Computed values

DFT-PBEsol gives ordered NaMg0.5Zn0.5Sb0.75As0.25 [#42] a volume of 26.0 Å³/atom. DFT-HSE06 predicts that MnGaGe [P4/nmm] (+2.25% shear strain between [110] and [001]) has a net moment of 1.27 μB/atom. Experiment gives unstrained MnGaGe (Cu2Sb type, P4/nmm) a saturation moment per atom of 0.553 μB. SCAN predicts that Zn4NiLu [#187] (remark: doubtful: it includes the strain energy of another functional's geometry) has an energy of formation of -0.36 eV/atom. rVV10 predicts that Sn3Se2I2 [#12] (at the lattice parameters of Sn3S2I2) has a lowest optical phonon at the zone centre (negative if imaginary) of 42.99 cm⁻¹. WC predicts that CuLaMgP2 [#156] has a mean electron mass of 0.50 m_e. DFT-HSE06 predicts that TaAgCl6 [#148] (+0.75% (0001) biaxial strain) (remark: without LO-TO splitting) has a top optical phonon of 380 cm-1. DFT (LDA) gives Mg3BN3 [#123] (at 10 GPa) a bulk modulus of 169 GPa. SevenNet-l3i5 (machine-learned potential) gives Ag2RuZr [#139] an energy of formation of -0.02 eV/atom. r2SCAN+D4 gives ordered Cs0.5Rb0.5AgS [#99] an energy of formation of -0.75 eV/atom. DFT-r2SCAN predicts that AlZnMg [#107] has a lattice constant a of 2.906 Å, a lattice constant c of 12.14 Å, a density of 3.780 g/cm³ and a mean distance to the nearest neighbour of 2.795 Å. PET-MAD-S 1.6 (machine-learned potential) gives K2MgZrS4 [P2/m] a bulk modulus of 51 GPa. vdW-DF2 gives Mg2CaSe3 [#71] a volume of 24.3 Å³/atom. GW (G0W0 from HSE06) predicts that Al2MgSe4 [#121] has a theoretical band gap of 3.84 eV. LAK predicts that Au2Ti2C [#166] has a density of states within about 0.2 eV of the Fermi level of 0.396 states/eV per atom. SevenNet-l3i5 (machine-learned potential) predicts that Ni3CaB [#99] has a lowest optical phonon at the zone centre (negative if imaginary) of 128.4 cm⁻¹. DFT-PBEsol gives Y3Sc2Al2N7 [R-3m] a volume of 11.7 Å³/atom. DFT-HSE06 gives TaNbAl4 [F-43m] (on the lattice of ZrNbAl4) a density of states within about 0.2 eV of the Fermi level of 0.578 states/eV per atom. DFT-PBEsol predicts that K2SnZn2Te4 [C2/m] (remark: doubtful) has a mean electron mass of 0.43 m_e. optPBE-vdW predicts that Al2Pd [#225] (+3.6% (001) biaxial strain, out-of-plane dimension fixed) has a lowest optical phonon at the zone centre (negative if imaginary) of 192.6 cm⁻¹. r2SCAN+D3(BJ) gives Al3Ga3P2Sb4 [#156] (at the lattice parameters of Ga3Al3P2As4) a density of states within about 0.4 eV of the Fermi level of 0.043 states/eV per atom. DFT-PBEsol predicts that InBa2O3F [#129] has a lowest optical phonon at the zone centre (negative if imaginary) of 40.30 cm⁻¹, a mean electronic relative permittivity of 3.958, a long-wavelength refractive index (mean over directions) of 1.989 and a birefringence (extraordinary less ordinary index) of -0.053. r2SCAN+D3(BJ)-ATM predicts that LaLuV2O8 [I-4m2] (on the lattice of LuInV2O8) has a theoretical smallest direct gap of 3.444 eV. DFT-HSE06 predicts that Ti2GeN [R-3m] has a bulk modulus of 179 GPa. DFT-HSE06 predicts that Bi3Al3Cd3SeS2 [#8] (remark: doubtful: the gap is so narrow that the bands may be inverted) has a hole mass (harmonic mean over directions) of 0.078 m_e.